Computed values

CuSn2(001) surface (Pnma), 17.6 Å film
functional: r²SCAN+SOC
E_surf: 0.38 J/m^2

WMoPd4 (P4/mmm), (110) surface, 7.7 Å film
functional: r²SCAN
E_surf: 2.22 J/m^2